First-principles data

We ran the learned potential PET-MAD (on structures that it relaxed and DFT didn't) on CsCu2Br3 (Cmcm) (ion: Cu, by: vacancy) and found that its activation energy for Cu vacancy hopping (machine-learned force field) is 0.10 eV.

When TlCuSc2Se4 (R3m) (ion: Cu, by: vacancy) is calculated with the learned potential PET-MAD (on structures that it relaxed and DFT didn't), the activation energy for Cu vacancy hopping (machine-learned force field) is 0.30 eV.